First-principles data

MgHfPtZn in F-43m, +1.5% biaxial strain in the (001) plane | r²SCAN (remark: without LO-TO splitting) | top zone-centre optical mode 278 cm-1
Sc-Mg-In compound Sc₃MgIn₂ in P4/mmm | HSE (remark: without LO-TO splitting) | top zone-centre optical mode 269 cm-1